Computed values

compound, case, functional, remark, C_Q(¹⁷O) [MHz], quadrupolar asymmetry
glassy InGaZnO4, "O atom (bonded to 2 In, 1 Ga and 1 Zn; 3.01 Å from the defect) at an O vacancy (charge 0; the missing O was bonded to 3 In; nearest metals In at 1.7 Å, In at 1.8 Å, In at 2.1 Å, Zn at 3.1 Å and In at 3.2 Å)", r2SCAN meta-GGA, such values missed their lab check; a learned potential made the glass, 2.67, 0.63